Simulation summary

compound; space group; method; remark; mixing enthalpy with respect to R3c GaAlO₃ and R3c GaInO₃ [meV per atom]
Ga₂AlInO₆; R3, #146; DFT (r2SCAN); doubtful: it includes the strain energy of another functional's geometry; 22.45